Computed values

a free-standing (112) film of 8 cation layers cut from tetragonal (P42/nmc) HfO2 (indexed on a 3.6 × 3.6 × 5.2 Å cell, 2×1 cell, bare) was studied in LDA on r2SCAN+rVV10 geometries (remark: not checked against measurements; it may have no barrier to the lower form; only metastable), where its specific surface energy (mean of both faces) equals 1.95 J/m^2, its ΔE vs. bulk monoclinic (P21/c) equals 667.1 meV per cation and its absolute vacuum-level difference between the two surfaces equals 0.00 eV.
The reaction O-H* + HfCl4 → O-HfCl3* + HCl at a full inhibitor layer of butanethiol (bound by BuSH + OH* → C4H9S* + H2O; 3.1 per nm²), less one molecule per cell, on amorphous Ta2O5 with 4.7 OH per nm² (1.27 nm² cell, gas at 10 Pa) was studied in transition-state theory on optB88-vdW//r2SCAN+rVV10 (remark: not checked against measurements; one patch of a glass that a learned potential made; the separated products may be too high; the slab has a lower form; with estimated vibrations), where its activation energy from the local Arrhenius slope for gaseous product desorption at 250 °C equals 0.31 eV and its log10 of the rate coefficient for desorption of the gaseous product in s⁻¹ at 250 °C equals 12.5.